Calculated properties

Formula  Symmetry  System  Functional  Remark  Result  expt.
HfMg$_{4}$N$_{4}$  P$\bar{4}$3m, No. 215  -  GW (G₀W₀@PBE)  -  calculated band gap 3.39 eV  -
Hf$_{2}$TiC$_{2}$N  P3m1, No. 156  -  MACE-MPA-0 (machine-learned potential)  without LO-TO splitting  highest zone-center phonon frequency 609 cm⁻¹  -
Ga$_{3}$AlLi$_{4}$O$_{8}$  P1, No. 1  biaxially strained by +2.4% in the (001) plane  r²SCAN  -  volume 10.9 Å³ per atom  -
In$_{2}$B$_{3}$N$_{3}$As$_{2}$  R3m, No. 160  at 6 GPa  r²SCAN+rVV10  doubtful  density of states within about 0.2 eV of the Fermi level 0.142 states/eV per atom  -
Ca$_{2}$BaF$_{6}$  P$\bar{3}$m1, No. 164  -  AM05  -  calculated smallest direct gap 7.027 eV  -
GeSi3O8  P2/m  -  SevenNet-l3i5 (machine-learned potential)  -  volume 8.4 Å³ per atom  -
AlAgTe$_{2}$O$_{8}$  P2/c, No. 13  -  r²SCAN  -  density of states within about 0.4 eV of the Fermi level 0.162 states/eV per atom  -
AlInYN$_{3}$  Imm2, No. 44  at 8 GPa  PBEsol  -  volume 11.4 Å³ per atom  -
ZrGeO$_{4}$  I$\bar{4}$m2, No. 119  -  PBEsol  -  formation energy -2.55 eV per atom  -
MoWS$_{2}$Se$_{2}$  P$\bar{6}$m2, No. 187  under biaxial strain of +3.6% in the (0001) plane, other dimensions fixed  rev-vdW-DF2  without LO-TO splitting  highest zone-center phonon frequency 428 cm⁻¹  -
CdBe3Se2Te2  Pm  -  PET-OMAD-S (machine-learned potential)  -  bulk modulus 60 GPa  -
BiAuOSe  R3m, No. 160  -  PBEsol  -  formation energy -0.26 eV per atom  -
SnTiBa$_{2}$O$_{6}$  Fm$\bar{3}$m, No. 225  -  PBEsol  -  volume 13.4 Å³ per atom  -
RuTiP  P$\bar{6}$2m, No. 189  -  r²SCAN  doubtful: it includes the strain energy of another functional's geometry  formation energy -1.08 eV per atom  -
cubic perovskite TiBaO$_{3}$  -  -  GW (G₀W₀@PBE)  -  calculated smallest direct gap 3.178 eV  band gap = 3.41 eV (thermal gap from high-temperature equilibrium conductivity (above 600 C), conductivity minimum vs PO2)
Fe2CoNi2  R-3m  -0.75% biaxial strain in the (0001) plane  PBEsol  -  net magnetic moment 1.55 μB per atom  -